PBEsol gives FeSi in F-43m a volume of 16.6 Å³/atom.